First-principles data

orthorhombic LaF$_3$ [Pmmn] | DD-r²SCANH with spin-orbit coupling | calculated band-gap energy: 11.15 eV; vs experimental value: LaF3 (P-3c1): band gap = 9.7 eV
rhombohedral TiPbO$_3$ [R$\bar{3}$c] | HSE06 | calculated band-gap energy: 2.66 eV
Y2Au2Sn [P42/mnm] | r2SCAN | calculated band-gap energy: 0.00 eV
cubic BaKSb$_2$O$_6$ [Fm$\bar{3}$m] | r2SCAN | calculated band-gap energy: 0.00 eV